Simulation summary

According to DFT (r2SCAN), monoclinic Ag2HgGeSe3Te [Cm] has a shortest distance between two atoms of 2.380 Å.

At the DFT (PBEsol) level, the (100) surface of YCo2AlC [Cmcm] (3.8 Å film) shows a calculated band gap of 0.00 eV.